Crystal; Symmetry; Functional; Highest Γ-point phonon frequency of the simulation cell [1/cm]
CsKNaUCl6; F-43m; PET-OMat-S+D3(BJ) (machine-learned potential); 289.9